β-gallium sesquioxide (C2/m, no. 12), hafnium on the gallium site, ground-state structure at each charge state q; DD-r2SCAN (remark: not checked against measurements); relaxation volume (charge +1, Fermi level at the valence band top): 8.1 Å³; relaxation volume (charge +1, Fermi level at the conduction band bottom): 15.2 Å³; slope of the formation energy with tensile biaxial strain in the (001) plane (charge +1, Fermi level at the valence band top): -132 meV/%; slope of the formation energy with tensile strain under uniaxial stress along [100] (charge +1, Fermi level at the valence band top): -24 meV/%
bare Mo(110) surface, reaction MoO2Cl2 → MoO2Cl* + Cl* at a full inhibitor layer of HCOOH (bound by HCOOH → CHO2* + ½ H2; 7.2 per nm²), supercell area of 1.54 nm²; r2SCAN+rVV10 (remark: not checked against measurements; the adsorbed precursor is ionized, so this holds only at about one per cell; the top may be a constrained point on the way into the layer); activation barrier (from the adsorbed state): 1.55 eV